DFT results

formula & case & functional & remark & transition level above valence band of amorphous InGaZnO4 (0/-1) [eV] \\
\hline
oxygen-vacancy–nitrogen complex near the interface of an amorphous Al2O3 film on amorphous InGaZnO4 & in the amorphous Al2O3, 2.0 Å away from interface 2 & TASK & one site in one model; the glass itself may hold the carrier; the same calculation in HSE06 missed its lab check & 1.78 \\